Simulation summary

- GaN, gold on the gallium site (AuGa), charge +1, spin 3/2, about C3v symmetry, nucleus: N with 3 Ga at 1.95 to 1.96 Å and 1 Au at 2.12 Å, 2.12 Å from the atom with the most spin, mean of 4 alike: PBEsol on HSE06 geometries isotropic part of the nitrogen-14 hyperfine tensor 6.22 MHz, nitrogen-14 anisotropic hyperfine parameter (A∥ − a)/2 4.30 MHz, ¹⁴N quadrupole coupling constant e²qQ/h 1.98 MHz, site spin magnetisation (Voronoi-cell integration) 0.386 electrons
- BN (space group F-43m), Si on B's site next to a vacancy of B, charge 0, spin 1, about Cs symmetry, nucleus: N with 3 B at 1.52 to 1.53 Å, with the most spin: HSE06 hybrid DFT isotropic part of the nitrogen-14 hyperfine tensor 26.3 MHz, nitrogen-14 anisotropic hyperfine parameter (A∥ − a)/2 18.1 MHz, ¹⁴N quadrupole coupling constant e²qQ/h 2.70 MHz, electric field gradient asymmetry parameter 0.01, site spin magnetisation (Voronoi-cell integration) 0.681 electrons, N_s↑ − N_s↓ in the atom's PAW sphere 0.027 electrons
- wurtzite AlN (space group P63mc), Mn on Al's site, charge 0, spin 2, about C3v symmetry, nucleus: N with 1 Mn at 1.91 Å and 3 Al at 1.91 Å, 1.91 Å from the atom with the most spin: r²SCAN on HSE06 geometries (remark: in a test radical the isotropic part was over 25% off the all-electron value) isotropic part of the nitrogen-14 hyperfine tensor -2.29 MHz, nitrogen-14 anisotropic hyperfine parameter (A∥ − a)/2 -1.63 MHz
- beta-Si3N4 (space group P6_3/m), palladium on the silicon site (PdSi), charge 0, spin 1, about C1 symmetry, nucleus: N with 2 Si at 1.69 Å and 1 Pd at 1.95 Å, 1.95 Å from the atom with the most spin: HSE06 hybrid DFT (remark: the ground state is unsure) isotropic part of the nitrogen-14 hyperfine tensor 5.94 MHz, nitrogen-14 anisotropic hyperfine parameter (A∥ − a)/2 5.14 MHz, site spin magnetisation (Voronoi-cell integration) 0.184 electrons, N_s↑ − N_s↓ in the atom's PAW sphere 0.006 electrons, PAW-sphere p spin population of the atom 0.122 electrons
- wurtzite ZnO (space group P63mc), N on O's site next to Na on Zn's site, charge -1, spin 1/2, about C3v symmetry, nucleus: N with 3 Zn at 1.93 Å and 1 Na at 2.30 Å, part of the defect and with the most spin: HSE06 hybrid DFT isotropic part of the nitrogen-14 hyperfine tensor 26.3 MHz, nitrogen-14 anisotropic hyperfine parameter (A∥ − a)/2 38.5 MHz, ¹⁴N quadrupole coupling constant e²qQ/h 5.17 MHz, electric field gradient asymmetry parameter 0.00, site spin magnetisation (Voronoi-cell integration) 0.851 electrons, N_s↑ − N_s↓ in the atom's PAW sphere 0.020 electrons
- Si2N2O (space group Cmc21), B on Si's site next to P on Si's site, charge +1, spin 1/2, about C1 symmetry, nucleus: N with 1 B at 1.66 Å and 2 Si at 1.81 to 1.82 Å, with the most spin: r²SCAN on HSE06 geometries (remark: not fully relaxed; in a test radical the isotropic part was over 25% off the all-electron value) isotropic part of the nitrogen-14 hyperfine tensor 49.7 MHz, nitrogen-14 anisotropic hyperfine parameter (A∥ − a)/2 35.3 MHz
- monoclinic ZrO2, defect pair of lanthanum on the zirconium site and nitrogen on the oxygen site (LaZr–NO), charge +1, spin 1/2, on the O site with 3 Zr at a mean 2.09 Å, about C1 symmetry, nucleus: N with 1 O at 1.38 Å, 2 Zr at 2.18 to 2.31 Å and 1 La at 2.94 Å, part of the defect and with the most spin: DD-PBE0 on HSE06 geometries isotropic part of the nitrogen-14 hyperfine tensor 29.2 MHz, nitrogen-14 anisotropic hyperfine parameter (A∥ − a)/2 39.3 MHz, ¹⁴N quadrupole coupling constant e²qQ/h -6.62 MHz, site spin magnetisation (Voronoi-cell integration) 0.764 electrons
- hafnon (HfSiO4), defect pair of aluminum on the silicon site and nitrogen on the oxygen site (AlSi–NO), charge +1, spin 1/2, about C1 symmetry, nucleus: N with 1 O at 1.43 Å, 1 Al at 1.94 Å and 1 Hf at 2.15 Å, part of the defect and with the most spin: r²SCAN on HSE06 geometries (remark: this charge is never the stable one; in a test radical the isotropic part was over 25% off the all-electron value) isotropic part of the nitrogen-14 hyperfine tensor 64.2 MHz, nitrogen-14 anisotropic hyperfine parameter (A∥ − a)/2 43.5 MHz